Within MACE-MPA-0 (machine-learned potential), NiTa (P4/nmm) is found to have a modulus of rigidity (Hill average) of 66.20 GPa, an E_VRH of 175.0 GPa, a second-order elastic constant C11 of 204.4 GPa, a second-order elastic constant C12 of 140.1 GPa, a second-order elastic constant C13 of 129.5 GPa and a second-order elastic constant C33 of 274.4 GPa.
AlNO2Zn2 (Cmc2_1) was studied in MACE-MPA-0 (machine-learned potential), where its modulus of rigidity (Hill average) equals 59.47 GPa, its E_VRH equals 156.0 GPa, its Poisson's ratio (Hill) equals 0.312, its longitudinal wave velocity of the polycrystalline aggregate equals 6.704 km/s, its isotropic aggregate VS equals 3.505 km/s and its θD from the mean sound velocity equals 515.0 K.
Within MACE-MPA-0 (machine-learned potential), Al4Ir2NiRu (P4mm) is found to have a modulus of rigidity (Hill average) of 112.3 GPa, an E_VRH of 287.7 GPa, a second-order elastic constant C11 of 355.0 GPa, a second-order elastic constant C12 of 153.0 GPa, a second-order elastic constant C13 of 149.6 GPa and a second-order elastic constant C33 of 353.0 GPa.
CoPSe (Pbca) was studied in hybrid DFT (HSE06), where its modulus of rigidity (Hill average) equals 117.8 GPa, its E_VRH equals 274.6 GPa, its Poisson's ratio (Hill) equals 0.166, its longitudinal wave velocity of the polycrystalline aggregate equals 6.767 km/s, its isotropic aggregate VS equals 4.283 km/s and its θD from the mean sound velocity equals 574.5 K.
Cd2HgZnS4 (I-42m) was studied in MACE-MPA-0 (machine-learned potential), where its modulus of rigidity (Hill average) equals 17.96 GPa, its E_VRH equals 48.47 GPa, its second-order elastic constant C11 equals 66.20 GPa, its second-order elastic constant C12 equals 47.67 GPa, its second-order elastic constant C13 equals 47.57 GPa and its second-order elastic constant C33 equals 64.65 GPa.
Within MACE-MPA-0 (machine-learned potential), NbTaW7 (Fmm2) is found to have a modulus of rigidity (Hill average) of 133.2 GPa, an E_VRH of 353.5 GPa, a largest normal-mode wavenumber at the simulation cell's Brillouin-zone center of 241.4 1/cm, an enthalpy of mixing ΔH_mix from the I4/mmm end members NbW8 and NbTa8 of -32.90 meV atom⁻¹, a Poisson's ratio (Hill) of 0.327 and a longitudinal wave velocity of the polycrystalline aggregate of 5.447 km/s.
Within EAM (force field), MgPdPtZr (F-43m) is found to have a modulus of rigidity (Hill average) of 37.11 GPa, an E_VRH of 103.6 GPa, a second-order elastic constant C11 of 180.4 GPa, a second-order elastic constant C12 of 156.9 GPa, a second-order elastic constant C44 of 76.13 GPa and a Poisson's ratio (Hill) of 0.395.
AsBe2P3Si2 (C2) was studied in hybrid DFT (HSE06), where its modulus of rigidity (Hill average) equals 73.64 GPa, its E_VRH equals 176.4 GPa, its enthalpy of mixing ΔH_mix from the I-42d end members BeSiP2 and BeSiAs2 equals 4.636 meV atom⁻¹, its Poisson's ratio (Hill) equals 0.198, its longitudinal wave velocity of the polycrystalline aggregate equals 8.158 km/s and its isotropic aggregate VS equals 5.008 km/s.
Within SevenNet-0+D3(BJ) (machine-learned potential), Ga2In2SSe3 (P3m1) is found to have a modulus of rigidity (Hill average) of 14.41 GPa, an E_VRH of 37.78 GPa, a second-order elastic constant C11 of 73.07 GPa, a second-order elastic constant C12 of 29.80 GPa, a second-order elastic constant C13 of 13.40 GPa and a second-order elastic constant C33 of 50.64 GPa.
PtPd2Ag3 (P-3m1) was studied in EAM (force field), where its modulus of rigidity (Hill average) equals 44.33 GPa, its E_VRH equals 121.3 GPa, its second-order elastic constant C11 equals 227.6 GPa, its second-order elastic constant C12 equals 124.0 GPa, its second-order elastic constant C13 equals 109.5 GPa and its second-order elastic constant C33 equals 232.5 GPa.
HfS4W (P2_1) was studied in DFT (PBEsol), where its modulus of rigidity (Hill average) equals 46.57 GPa, its E_VRH equals 118.5 GPa, its Poisson's ratio (Hill) equals 0.273, its longitudinal wave velocity of the polycrystalline aggregate equals 4.360 km/s, its isotropic aggregate VS equals 2.438 km/s and its θD from the mean sound velocity equals 312.2 K.
Al2AsGa4P3Sb2 (R3) was studied in PET-OMat-S (machine-learned potential), where its modulus of rigidity (Hill average) equals 36.24 GPa, its E_VRH equals 90.65 GPa, its second-order elastic constant C11 equals 113.4 GPa, its second-order elastic constant C12 equals 40.22 GPa, its second-order elastic constant C13 equals 26.92 GPa and its second-order elastic constant C33 equals 130.8 GPa.
Within PET-OMat-S (machine-learned potential), Cd3HgSe4 (Amm2) is found to have a modulus of rigidity (Hill average) of 14.62 GPa, an E_VRH of 39.42 GPa, a Poisson's ratio (Hill) of 0.349, a longitudinal wave velocity of the polycrystalline aggregate of 3.270 km/s, an isotropic aggregate VS of 1.577 km/s and a θD from the mean sound velocity of 169.6 K.
Within PET-MAD-S 1.6+D3(BJ) (machine-learned potential), Hf2SSe9Zr3 (Cm) is found to have a modulus of rigidity (Hill average) of 22.46 GPa, an E_VRH of 55.46 GPa, a largest normal-mode wavenumber at the simulation cell's Brillouin-zone center of 296.2 1/cm, an enthalpy of mixing ΔH_mix from the Cm end members Hf5SSe9 and Zr5SSe9 of -0.121 meV atom⁻¹ and a Poisson's ratio (Hill) of 0.235.
Within SevenNet-0 (machine-learned potential), MgYRh (Pnma) is found to have a modulus of rigidity (Hill average) of 13.76 GPa, an E_VRH of 38.99 GPa, a Poisson's ratio (Hill) of 0.417, a longitudinal wave velocity of the polycrystalline aggregate of 4.119 km/s, an isotropic aggregate VS of 1.553 km/s and a θD from the mean sound velocity of 190.2 K.
InOPZn (Pmc2_1) was studied in SevenNet-l3i5 (machine-learned potential), where its modulus of rigidity (Hill average) equals 24.19 GPa, its E_VRH equals 65.62 GPa, its largest normal-mode wavenumber at the simulation cell's Brillouin-zone center equals 363.0 1/cm, its Poisson's ratio (Hill) equals 0.356, its longitudinal wave velocity of the polycrystalline aggregate equals 4.577 km/s and its isotropic aggregate VS equals 2.163 km/s.
Within SevenNet-l3i5 (machine-learned potential), Se5TeZn6 (C2) is found to have a modulus of rigidity (Hill average) of 25.00 GPa, an E_VRH of 65.93 GPa, a largest normal-mode wavenumber at the simulation cell's Brillouin-zone center of 211.1 1/cm, an enthalpy of mixing ΔH_mix from the P6422 end members ZnTe and ZnSe of 8.053 meV atom⁻¹, a Poisson's ratio (Hill) of 0.319 and a longitudinal wave velocity of the polycrystalline aggregate of 4.073 km/s.
Ag3CdPt (Cm) was studied in PET-OMat-S (machine-learned potential), where its modulus of rigidity (Hill average) equals 27.58 GPa, its E_VRH equals 76.03 GPa, its largest normal-mode wavenumber at the simulation cell's Brillouin-zone center equals 151.3 1/cm, its enthalpy of mixing ΔH_mix from the I4/m end members PtAg4 and PtCd4 equals -43.97 meV atom⁻¹, its Poisson's ratio (Hill) equals 0.378 and its longitudinal wave velocity of the polycrystalline aggregate equals 3.457 km/s.
Within PET-MAD-S 1.6+D3(BJ) (machine-learned potential), BaLi2Sb2Sr (P-3m1) is found to have a modulus of rigidity (Hill average) of 25.64 GPa, an E_VRH of 61.34 GPa, a second-order elastic constant C11 of 76.95 GPa, a second-order elastic constant C12 of 13.79 GPa, a second-order elastic constant C13 of 21.71 GPa and a second-order elastic constant C33 of 42.58 GPa.
Zn4Sn4AsP5Sb2 (P1) was studied in SevenNet-0 (machine-learned potential), where its modulus of rigidity (Hill average) equals 17.73 GPa, its E_VRH equals 48.01 GPa, its largest normal-mode wavenumber at the simulation cell's Brillouin-zone center equals 311.8 1/cm, its enthalpy of mixing ΔH_mix from the C2 end members Zn2Sn2As3Sb and Zn2Sn2P3Sb equals -1.842 meV atom⁻¹, its Poisson's ratio (Hill) equals 0.354 and its longitudinal wave velocity of the polycrystalline aggregate equals 3.994 km/s.
Within PBEsol+D3, rock-salt barium polonide is found to have a modulus of rigidity (Hill average) of 17.39 GPa, an E_VRH of 44.31 GPa, a second-order elastic constant C11 of 86.40 GPa, a second-order elastic constant C12 of 5.90 GPa, a second-order elastic constant C44 of 9.12 GPa and a Poisson's ratio (Hill) of 0.274.
Within hybrid DFT (HSE06), AlKSTe (I2_12_12_1) is found to have a modulus of rigidity (Hill average) of 12.06 GPa, an E_VRH of 31.39 GPa, a Poisson's ratio (Hill) of 0.301, a longitudinal wave velocity of the polycrystalline aggregate of 3.750 km/s, an isotropic aggregate VS of 2.000 km/s and a θD from the mean sound velocity of 211.6 K.
VNi3 (P63/mmc) was studied in SevenNet-l3i5 (machine-learned potential), where its modulus of rigidity (Hill average) equals 49.73 GPa, its E_VRH equals 137.9 GPa, its second-order elastic constant C11 equals 290.7 GPa, its second-order elastic constant C12 equals 183.5 GPa, its second-order elastic constant C13 equals 148.7 GPa and its second-order elastic constant C33 equals 276.5 GPa.
Within PET-OMat-S (machine-learned potential), Cr2Pd6Ni (Fmmm) (remark: not the ground state) is found to have a modulus of rigidity (Hill average) of 63.45 GPa, an E_VRH of 164.8 GPa, a Poisson's ratio (Hill) of 0.298, a longitudinal wave velocity of the polycrystalline aggregate of 4.629 km/s, an isotropic aggregate VS of 2.482 km/s and a θD from the mean sound velocity of 339.6 K.